Calculated properties

| formula | functional | remark | result |
|---|---|---|---|
| amorphous Sn₀.₇₁In₀.₂₉O₁.₈₆ | r²SCAN+rVV10 | a learned potential made the glass; this method failed its lab check; its conductivities tend to be low | Allen-Feldman thermal conductivity (100 K) 0.438 W/(m K); Allen-Feldman thermal conductivity (150 K) 0.589 W/(m K); Allen-Feldman thermal conductivity (200 K) 0.697 W/(m K); Allen-Feldman thermal conductivity (250 K) 0.773 W/(m K); Allen-Feldman thermal conductivity (400 K) 0.892 W/(m K); Allen-Feldman thermal conductivity (500 K) 0.928 W/(m K) |
| amorphous Hf52Ti26Zr22 oxide | r²SCAN+rVV10 | a learned potential made the glass; this method failed its lab check; its conductivities tend to be low | Allen-Feldman thermal conductivity (600 K) 1.08 W/(m K) |
| amorphous As₀.₁Sb₀.₂Te₀.₁₇Se₀.₅₃ | r²SCAN+rVV10 | a learned potential made the glass; this method failed its lab check; its conductivities tend to be low | Allen-Feldman thermal conductivity (100 K) 0.141 W/(m K); Allen-Feldman thermal conductivity (150 K) 0.148 W/(m K); Allen-Feldman thermal conductivity (200 K) 0.151 W/(m K); Allen-Feldman thermal conductivity (250 K) 0.152 W/(m K); Allen-Feldman thermal conductivity (400 K) 0.154 W/(m K); Allen-Feldman thermal conductivity (500 K) 0.154 W/(m K) |
| amorphous Ta52Si33Nb15 oxide | r²SCAN+rVV10 | a learned potential made the glass; this method failed its lab check; its conductivities tend to be low | Allen-Feldman thermal conductivity (600 K) 0.756 W/(m K) |
| amorphous Si at 2.332 g/cm³ | r²SCAN+rVV10 | a learned potential made the glass; this method failed its lab check; its conductivities tend to be low | Allen-Feldman thermal conductivity (100 K) 0.535 W/(m K); Allen-Feldman thermal conductivity (150 K) 0.714 W/(m K); Allen-Feldman thermal conductivity (200 K) 0.814 W/(m K); Allen-Feldman thermal conductivity (250 K) 0.873 W/(m K); Allen-Feldman thermal conductivity (400 K) 0.949 W/(m K); Allen-Feldman thermal conductivity (500 K) 0.969 W/(m K) |
| amorphous Al₀.₄₂Mg₀.₂₄Hf₀.₂₂Y₀.₁₂O₁.₄₉ | r²SCAN+rVV10 | a learned potential made the glass; this method failed its lab check; its conductivities tend to be low | Allen-Feldman thermal conductivity (100 K) 0.425 W/(m K); Allen-Feldman thermal conductivity (150 K) 0.639 W/(m K); Allen-Feldman thermal conductivity (200 K) 0.802 W/(m K); Allen-Feldman thermal conductivity (250 K) 0.920 W/(m K); Allen-Feldman thermal conductivity (400 K) 1.12 W/(m K); Allen-Feldman thermal conductivity (500 K) 1.18 W/(m K) |
| amorphous Si70C13H12N5 at 2.350 g/cm³ | r²SCAN+rVV10 | a learned potential made the glass; this method failed its lab check; its conductivities tend to be low | Allen-Feldman thermal conductivity (600 K) 0.764 W/(m K) |
| amorphous Hf46Al26La15Zr13 oxide | r²SCAN+rVV10 | a learned potential made the glass; this method failed its lab check; its conductivities tend to be low | Allen-Feldman thermal conductivity (100 K) 0.380 W/(m K); Allen-Feldman thermal conductivity (150 K) 0.538 W/(m K); Allen-Feldman thermal conductivity (200 K) 0.660 W/(m K); Allen-Feldman thermal conductivity (250 K) 0.750 W/(m K); Allen-Feldman thermal conductivity (400 K) 0.896 W/(m K); Allen-Feldman thermal conductivity (500 K) 0.942 W/(m K) |
| amorphous Ge₀.₀₅Sb₀.₂₆Te₀.₆₉ | r²SCAN+rVV10 | a learned potential made the glass; this method failed its lab check; its conductivities tend to be low | Allen-Feldman thermal conductivity (600 K) 0.163 W/(m K) |
| amorphous Sb27Ge21As14S38 | r²SCAN+rVV10 | a learned potential made the glass; this method failed its lab check; its conductivities tend to be low | Allen-Feldman thermal conductivity (100 K) 0.153 W/(m K); Allen-Feldman thermal conductivity (150 K) 0.166 W/(m K); Allen-Feldman thermal conductivity (200 K) 0.171 W/(m K); Allen-Feldman thermal conductivity (250 K) 0.174 W/(m K); Allen-Feldman thermal conductivity (400 K) 0.177 W/(m K); Allen-Feldman thermal conductivity (500 K) 0.178 W/(m K) |
| amorphous Ge₀.₃₆Sb₀.₂₆Se₀.₃₈ | r²SCAN+rVV10 | a learned potential made the glass; this method failed its lab check; its conductivities tend to be low | Allen-Feldman thermal conductivity (100 K) 0.157 W/(m K); Allen-Feldman thermal conductivity (150 K) 0.166 W/(m K); Allen-Feldman thermal conductivity (200 K) 0.169 W/(m K); Allen-Feldman thermal conductivity (250 K) 0.171 W/(m K); Allen-Feldman thermal conductivity (400 K) 0.173 W/(m K); Allen-Feldman thermal conductivity (500 K) 0.174 W/(m K) |
| amorphous Si–N–H (84 at.% Si, 8 at.% N and 8 at.% H, mass density 2.337 g cm⁻³) | r²SCAN+rVV10 | a learned potential made the glass; this method failed its lab check; its conductivities tend to be low | Allen-Feldman thermal conductivity (600 K) 0.782 W/(m K) |
| amorphous Si70Y30 oxide | r²SCAN+rVV10 | a learned potential made the glass; this method failed its lab check; its conductivities tend to be low | Allen-Feldman thermal conductivity (100 K) 0.408 W/(m K); Allen-Feldman thermal conductivity (150 K) 0.548 W/(m K); Allen-Feldman thermal conductivity (200 K) 0.644 W/(m K); Allen-Feldman thermal conductivity (250 K) 0.712 W/(m K); Allen-Feldman thermal conductivity (400 K) 0.835 W/(m K); Allen-Feldman thermal conductivity (500 K) 0.880 W/(m K) |
| amorphous Si95Ba5 oxynitride with 19% N | r²SCAN+rVV10 | a learned potential made the glass; this method failed its lab check; its conductivities tend to be low | Allen-Feldman thermal conductivity (600 K) 1.05 W/(m K) |
| amorphous Ta₀.₆₇Bi₀.₁₇Si₀.₁₆O₂.₂₅ | r²SCAN+rVV10 | a learned potential made the glass; this method failed its lab check; its conductivities tend to be low | Allen-Feldman thermal conductivity (600 K) 0.734 W/(m K) |
| amorphous ZrLuOxNy (Zr:Lu = 67:33, O:N = 50:50) | r²SCAN+rVV10 | a learned potential made the glass; this method failed its lab check; its conductivities tend to be low | Allen-Feldman thermal conductivity (600 K) 0.913 W/(m K) |